Calculations on the band of the Si-O stretch of OH bonded to Ru and Si (one mode per cell) at the reacting site after the step O-Ru(EtCp)* + N2H4 → O-Ru(NHNH2)* + EtCpH (earlier: Ru(EtCp)(dmpd) binds at O-H and loses dmpd as Hdmpd; dmpd = 2,4-dimethylpentadienyl) on (101)-oriented alpha-cristobalite SiO₂ with 4.9 Q3 Si-OH surface sites per nm² (cell covering 1.6 square nanometres) with r²SCAN+rVV10 (remark: the product may have lower forms) yield a mean length of the stretching bonds of 1.662 Å and a Cartesian force constant between the bond's two atoms (along the bond) of 21.2 eV/Å².